DFT results

When BaScBSe4 in P21/m is calculated with r2SCAN shifted to the HSE06 gap, the calculated onset above band gap is 0.44 eV, the onset of direct absorption at 10 per μm is 3.17 eV, the direct absorption at 589 nm is 0.49 per μm and the efficiency of an ideal solar cell 0.5 μm thick by direct absorption is 14.8 %.
When Bi$_{5}$Ba$_{5}$O$_{13}$ in C2 is calculated with r2SCAN shifted to the HSE06 gap, the calculated onset above band gap is 0.02 eV, the onset of direct absorption at 10 per μm is 2.62 eV, the direct absorption at 589 nm is 6.9 per μm and the efficiency of an ideal solar cell 0.5 μm thick by direct absorption is 30.0 %.
When Cu$_{2}$Mg$_{2}$Sr$_{3}$P$_{4}$ in P-3m1 is calculated with r2SCAN shifted to the HSE06 gap, the calculated onset above band gap is 0.89 eV, the onset of direct absorption at 10 per μm is 2.39 eV, the direct absorption at 589 nm is 2.9 per μm and the efficiency of an ideal solar cell 0.5 μm thick by direct absorption is 11.6 %.
We ran r2SCAN shifted to the HSE06 gap + SOC on Li3CuAt4 in I-42m and found that its calculated onset above band gap is 0.02 eV, its onset of direct absorption at 10 per μm is 3.97 eV, its direct absorption at 589 nm is 0.00 per μm and its efficiency of an ideal solar cell 0.5 μm thick by direct absorption is 8.1 %.
When C$_{12}$H$_{8}$Ag$_{2}$N$_{8}$O$_{6}$ in C2/c is calculated with r2SCAN+rVV10 shifted to the HSE06 gap, the calculated onset above band gap is 0.04 eV, the onset of direct absorption at 10 per μm is 3.21 eV, the direct absorption at 589 nm is 0.00 per μm and the efficiency of an ideal solar cell 0.5 μm thick by direct absorption is 13.2 %.
When InRbCsBr$_{3}$ in Cmmm is calculated with r2SCAN+rVV10 shifted to the HSE06 gap, the calculated onset above band gap is 0.39 eV, the onset of direct absorption at 10 per μm is 3.63 eV, the direct absorption at 589 nm is 5.6 per μm and the efficiency of an ideal solar cell 0.5 μm thick by direct absorption is 21.3 %.
We ran r2SCAN shifted to the HSE06 gap on CaCu2O4 in I41/a and found that its calculated onset above band gap is 0.20 eV, its onset of direct absorption at 10 per μm is 2.75 eV, its direct absorption at 589 nm is 0.00 per μm and its efficiency of an ideal solar cell 0.5 μm thick by direct absorption is 12.5 %.
When Fr$_{3}$S$_{2}$O$_{8}$ in C2/m is calculated with r2SCAN shifted to the HSE06 gap, the calculated onset above band gap is 0.00 eV, the onset of direct absorption at 10 per μm is 0.58 eV, the direct absorption at 589 nm is 0.00 per μm and the efficiency of an ideal solar cell 0.5 μm thick by direct absorption is 7.0 %.
We ran r2SCAN+U shifted to the HSE06 gap on PdMnAgO$_{4}$ in Imma and found that its calculated onset above band gap is 0.49 eV, its onset of direct absorption at 10 per μm is 2.04 eV, its direct absorption at 589 nm is 9.0 per μm and its efficiency of an ideal solar cell 0.5 μm thick by direct absorption is 16.9 %.
When Cd2ZnS3 in Imm2 is calculated with r2SCAN shifted to the HSE06 gap, the calculated onset above band gap is 0.05 eV, the onset of direct absorption at 10 per μm is 3.63 eV, the direct absorption at 589 nm is 0.00 per μm and the efficiency of an ideal solar cell 0.5 μm thick by direct absorption is 13.7 %.
We ran r2SCAN shifted to the HSE06 gap + SOC on Bi2Sn2Se5 in P-3m1 and found that its calculated onset above band gap is 0.16 eV, its onset of direct absorption at 10 per μm is 0.88 eV, its direct absorption at 589 nm is 56 per μm and its efficiency of an ideal solar cell 0.5 μm thick by direct absorption is 0.6 %.
We ran r2SCAN+rVV10 shifted to the HSE06 gap on Bi$_{2}$HgK$_{4}$ in R-3m and found that its calculated onset above band gap is 0.53 eV, its onset of direct absorption at 10 per μm is 2.08 eV, its direct absorption at 589 nm is 12 per μm and its efficiency of an ideal solar cell 0.5 μm thick by direct absorption is 20.3 %.
When Bi2Te2BrCl in P3m1 is calculated with r2SCAN shifted to the HSE06 gap + SOC, the calculated onset above band gap is 0.08 eV, the onset of direct absorption at 10 per μm is 1.58 eV, the direct absorption at 589 nm is 19 per μm and the efficiency of an ideal solar cell 0.5 μm thick by direct absorption is 24.1 %.
When Bi$_{2}$BeCs$_{4}$ in R-3m is calculated with r2SCAN shifted to the HSE06 gap + SOC, the calculated onset above band gap is 0.50 eV, the onset of direct absorption at 10 per μm is 2.10 eV, the direct absorption at 589 nm is 10 per μm and the efficiency of an ideal solar cell 0.5 μm thick by direct absorption is 20.4 %.
When GaInSr$_{2}$Se$_{5}$ in Cmc2$_{1}$ is calculated with r2SCAN+rVV10 shifted to the HSE06 gap, the calculated onset above band gap is 0.20 eV, the onset of direct absorption at 10 per μm is 2.92 eV, the direct absorption at 589 nm is 0.28 per μm and the efficiency of an ideal solar cell 0.5 μm thick by direct absorption is 17.3 %.
When CsInP2Se7 in C2 is calculated with r2SCAN+rVV10 shifted to the HSE06 gap, the calculated onset above band gap is 0.26 eV, the onset of direct absorption at 10 per μm is 2.84 eV, the direct absorption at 589 nm is 0.00 per μm and the efficiency of an ideal solar cell 0.5 μm thick by direct absorption is 13.6 %.
We ran r2SCAN shifted to the HSE06 gap on NaVP2S6 in Fdd2 and found that its calculated onset above band gap is 0.09 eV, its onset of direct absorption at 10 per μm is 3.31 eV, its direct absorption at 589 nm is 0.00 per μm and its efficiency of an ideal solar cell 0.5 μm thick by direct absorption is 9.7 %.
We ran r2SCAN+U shifted to the HSE06 gap on LiGaUBr6 in P-31c and found that its calculated onset above band gap is 0.13 eV, its onset of direct absorption at 10 per μm is 3.95 eV, its direct absorption at 589 nm is 0.00 per μm and its efficiency of an ideal solar cell 0.5 μm thick by direct absorption is 10.5 %.
When KCu2AsS3 in P-1 is calculated with r2SCAN shifted to the HSE06 gap, the calculated onset above band gap is 0.07 eV, the onset of direct absorption at 10 per μm is 2.62 eV, the direct absorption at 589 nm is 0.00 per μm and the efficiency of an ideal solar cell 0.5 μm thick by direct absorption is 16.9 %.
When In$_{4}$Sb$_{2}$S$_{9}$ in P-3c1 is calculated with r2SCAN shifted to the HSE06 gap, the calculated onset above band gap is 0.13 eV, the onset of direct absorption at 10 per μm is 2.01 eV, the direct absorption at 589 nm is 12 per μm and the efficiency of an ideal solar cell 0.5 μm thick by direct absorption is 27.2 %.
When PbAt$_{2}$ in P6$_{3}$mc is calculated with r2SCAN shifted to the HSE06 gap + SOC, the calculated onset above band gap is 0.10 eV, the onset of direct absorption at 10 per μm is 1.61 eV, the direct absorption at 589 nm is 18 per μm and the efficiency of an ideal solar cell 0.5 μm thick by direct absorption is 25.1 %.
When Sr2HgO2At2 in C2/m is calculated with r2SCAN shifted to the HSE06 gap + SOC, the calculated onset above band gap is 0.50 eV, the onset of direct absorption at 10 per μm is 3.66 eV, the direct absorption at 589 nm is 0.00 per μm and the efficiency of an ideal solar cell 0.5 μm thick by direct absorption is 6.0 %.
When Rb2MoBrCl6 in P1 is calculated with r2SCAN+U+rVV10 shifted to the HSE06 gap, the calculated onset above band gap is 0.01 eV, the onset of direct absorption at 10 per μm is 1.18 eV, the direct absorption at 589 nm is 9.5 per μm and the efficiency of an ideal solar cell 0.5 μm thick by direct absorption is 27.4 %.
We ran r2SCAN+U shifted to the HSE06 gap on MgFe2O4 in Cmcm and found that its calculated onset above band gap is 0.53 eV, its onset of direct absorption at 10 per μm is 3.33 eV, its direct absorption at 589 nm is 0.00 per μm and its efficiency of an ideal solar cell 0.5 μm thick by direct absorption is 3.7 %.